Computed values

rhombohedral NiO [R-3m], neutral H interstitial defect (H_{i}), 28-atom cell, O-rich growth conditions | DFT (PBEsol) | defect formation energy 1.5 eV